Simulation summary

- near-interface Si dangling-bond defect (three O neighbors) in the polar-face SiO$_{2}$/4H-SiC stack after substitution of P for the undercoordinated atom, 4.6 Å into the amorphous SiO$_{2}$ from interface 1, the Si face (0001) of 4H-SiC against SiO$_{2}$: HISS (remark: one site in one model; the same calculation in HSE06 missed its lab check) thermodynamic charge-state transition energy (+1/0) measured from the valence band top of 4H-SiC 0.14 eV